Calculated properties

EuSb2F12 (C2) / r2SCAN+rVV10 / magnitude of e²qQ/h at the Sb site 74.7 MHz / highest-frequency Sb NQR line 22.2 MHz